DFT results

| Compound | Symmetry | Case | Functional | Remark | Result |
|---|---|---|---|---|---|
| NbHf2C2N | I4mm, no. 107 | on the lattice of Hf2ZrC2N | DFT (PBE) | - | density of states N(E) averaged over approximately E_F ± 0.2 eV 0.314 states/eV per atom; ħω_p (directional average) 5.546 eV; unscreened plasma energy in the basal plane 6.198 eV; free-carrier plasma energy in the c direction 3.927 eV; ρ_0λ averaged over transport directions 11.24 10⁻¹⁶ Ω m²; bulk resistivity × MFP, basal plane 9.418 10⁻¹⁶ Ω m² |
| CdPb2As2 | Cmc21, no. 36 | +4.5% shear strain between [100] and [001] | TPSS | doubtful | hole effective mass (harmonic mean over directions) 0.198 m₀ |
| AlAuSeTe | R3m, no. 160 | - | DFT (PBEsol) | - | ΔE_f -0.25 eV per atom |
| BiAuTe2 | P3m1, no. 156 | - | PW91 | - | density of states N(E) averaged over approximately E_F ± 0.2 eV 0.275 states/eV per atom; average band velocity magnitude at E_F 4.067 10⁵ m/s |
| Be4CdS5 | R3m, no. 160 | - | PET-MAD-S 1.6 (machine-learned potential) | - | ΔE_f -1.07 eV per atom |
| SnTiF8 | - | freestanding sheet | PW91 | - | VBM depth below vacuum 10.81 eV |
| rocksalt VH | - | - | MACE-MPA-0 (machine-learned potential) | - | cell volume per atom 7.9 Å3/atom |
| ordered In0.5Ga0.5S | P-6m2, no. 187 | +3% biaxial strain in the (0001) plane | PBE+D3(BJ) | - | lattice parameter a 3.839 Å; cell length c 15.55 Å; theoretical density 4.161 g/cm³; average nearest-neighbor distance ⟨d_NN⟩ 2.470 Å; minimum first-shell distance around In 2.524 Å; d_max from In to its first coordination shell 2.794 Å |
| Al3BP4 | P-43m | - | PBE+D3(BJ) | - | ⟨ε_∞⟩ 9.280 |
| PdPtRb4C4 | P-3m1, no. 164 | - | DFT (LDA) | doubtful: it includes the strain energy of another functional's geometry | ΔE_f 0.04 eV per atom |
| TaNbN2 | P-6 | - | DFT (PBEsol) | - | cell volume per atom 11.2 Å3/atom |
| Hf4WSi5 | R-3m | at 12 GPa | DFT (r2SCAN) | - | density of states N(E) averaged over approximately E_F ± 0.2 eV 0.237 states/eV per atom |
| AlGaN2 | P3m1 | - | PET-OMAD-S (machine-learned potential) | without LO-TO splitting | highest-frequency Γ mode without LO–TO splitting 692 1/cm |
| TiSiC2 | P3m1, no. 156 | +3% biaxial strain in the (0001) plane | GW (G0W0@PBEsol) | - | calculated VBM–CBM gap 1.77 eV |
| bct Sn | I4/mmm | - | DFT (PBE) | - | density of states N(E) averaged over approximately E_F ± 0.2 eV 0.521 states/eV per atom; average band velocity magnitude at E_F 15.60 10⁵ m/s |
| Fe2CdO4 | I41/amd, no. 141 | +4.5% shear strain between [110] and [001] | hybrid DFT (HSE06) | - | magnetization M 0.00 μB per atom |